crystal, symmetry, method, F_vib(50 K) [meV/atom], F_vib(100 K) [meV/atom], F_vib(200 K) [meV/atom], F_vib(298 K) [meV/atom], F_vib(600 K) [meV/atom], F_vib(1000 K) [meV/atom]
Cu2RhF6, Pnnm, r2SCAN meta-GGA, 47, 45, 31, 9, -100, -303
ordered InAs0.25P0.75, Amm2, r²SCAN+rVV10, 35, 30, 11, -19, -152, -387
AgCuAs2O6, C2/c, r2SCAN meta-GGA, 62, 58, 43, 20, -87, -284
Sr2Ir(OH)8, P2_1/c, r2SCAN meta-GGA, 167, 165, 158, 145, 78, -55